Calculated properties

α-cristobalite SiO2(101) with 4.9 single silanols per nm², reaction Zr-O-H* + SiMe3(NMe2) → Zr-O-SiMe3* + HNMe2 (next cycle's ligand exchange; following O-H* + ZrCl4 → O-ZrCl3* + HCl and then O-ZrCl3* + H2O → O-ZrCl2(OH)* + HCl and then O-ZrCl2(OH)* + H2O → O-ZrCl(OH)2* + HCl and then O-ZrCl(OH)2* + H2O → O-Zr(OH)3* + HCl; the grafted Zr is bonded to one O and one OH of the surface), 1.63 nm² cell by r2SCAN+rVV10 => zero-point energy correction to the activation barrier from the adsorbed state 0.09 eV, ΔZPE‡ relative to the separated reactants 0.09 eV, zero-point energy correction to the adsorption energy before reaction 0.00 eV, zero-point energy correction to the reaction energy (separated reactants to separated products) 0.10 eV